r²SCAN predicts that the (131) surface of Fe2Ni (Cmcm) (ending in Fe2Ni over Fe2Ni) has an electron work function of 4.76 eV.
r²SCAN predicts that the (001) facet of Mn-Co-Al compound Mn<sub>2</sub>CoAl<sub>3</sub> (#123) (Al-terminated, with Mn, Al and Co beneath) has an electron work function of 4.19 eV.
r²SCAN predicts that the (0001) facet of Zr-Cu-Sn compound Zr<sub>5</sub>CuSn<sub>3</sub> (#193) (Zr<sub>2</sub>Cu-terminated, with Zr<sub>3</sub>Sn<sub>3</sub> beneath) has an electron work function of 3.08 eV.
r²SCAN gives the (010) facet of nickel tin telluride NiSnTe (#31) (Te-terminated, with Ni beneath) an electron work function of 4.99 eV.
r²SCAN predicts that the (001) facet of Mg-Au-Zn compound Mg<sub>2</sub>Au<sub>3</sub>Zn (#123) (terminated by half a layer of Zn, with Au beneath) has an electron work function of 4.16 eV.
r²SCAN predicts that the (010) facet of hafnium nitride Hf<sub>2</sub>N (#58) (Hf-terminated, with N beneath) has an electron work function of 3.75 eV.
r²SCAN predicts that the (10-11) facet of La-Pt compound La<sub>3</sub>Pt<sub>4</sub> (#148) (Pt-terminated, with La beneath) has an electron work function of 3.00 eV.
r²SCAN gives the (101) facet of lanthanum scandium oxide La<sub>2</sub>Sc<sub>2</sub>O<sub>5</sub> (#74) (terminated by 2 O, with Sc<sub>4</sub>O<sub>3</sub> beneath) an electron work function of 1.84 eV.
r²SCAN predicts that the (111) facet of Nb-Ni-Rh compound NbNi<sub>4</sub>Rh (#216) (Nb-terminated, with Ni beneath) has an electron work function of 4.14 eV.
r²SCAN predicts that the (210) facet of ytterbium germanide Yb<sub>2</sub>Ge (#62) (Ge-terminated, with Yb beneath) has an electron work function of 3.39 eV.
r²SCAN predicts that the (110) facet of niobium gallium antimonide Nb<sub>5</sub>GaSb<sub>2</sub> (#140) (terminated by 2 Ga, with 2 Nb beneath) has an electron work function of 4.65 eV.
r²SCAN gives the (10-10) surface of La5Sn3C (P63/mcm) (ending in Sn over La) an electron work function of 4.25 eV.
r²SCAN predicts that α-Ge<sub>2</sub>Mo(001) surface (Ge-terminated, with Ge and Mo beneath) has an electron work function of 4.73 eV.
r2SCAN+rVV10 gives the (001) facet of bismuth indium sulfide Bi<sub>4</sub>InS<sub>7</sub> (#8) (S-terminated, with Bi beneath) an electron work function of 4.11 eV.
r²SCAN gives the (101) facet of Ni-Zn-Al compound Ni<sub>5</sub>Zn<sub>2</sub>Al (#139) (terminated by half a layer of Zn, with Ni and Al beneath) an electron work function of 4.39 eV.
r2SCAN+rVV10 predicts that Ir<sub>2</sub>La<sub>6</sub>Se<sub>3</sub>Te(001) surface (#12) (terminated by half a layer of Te, with La beneath) has an electron work function of 3.60 eV.